DFT results

Q: What does r2SCAN+U give for GaMnFrF6 (Imma, orthorhombic)?
A: The formation energy per atom is -3.02 eV per atom.

Q: What does r2SCAN+U give for WCeCa2O6 (R-3, rhombohedral)?
A: The formation energy per atom is -3.05 eV per atom.

Task: estimate the r2SCAN+rVV10 result for K5AuBr4 (C2/m).
Answer: formation energy per atom -1.61 eV per atom

Task: estimate the r2SCAN+rVV10 result for Li3Fr2Br5 (C2/m, monoclinic).
Answer: formation energy per atom -1.83 eV per atom